DFT results

[optB88-vdW//rev-vdW-DF2] the reaction Si2H6* → SiH3SiH2* + H* on Si-terminated C54-TiSi2(111) precovered with 8.8 Si per nm², 1.36 nm² cell (remark: the same calculation in rev-vdW-DF2 missed its lab check on clean surfaces' barriers): intrinsic activation energy of the surface step, from the adsorbed reactant = 0.90 eV, reverse activation barrier from the separately adsorbed products = 1.45 eV, apparent activation energy relative to the gas-phase reactant = 0.45 eV
[rev-vdW-DF2] reaction Mo(N(CH3)2)* → Mo(CH3NCH2)* + H* on Si-terminated Mo3Si(110) (remark: this method missed its lab check; the barrier may be too low, as DFT didn't follow the whole path): intrinsic activation energy of the surface step, from the adsorbed reactant = 0.87 eV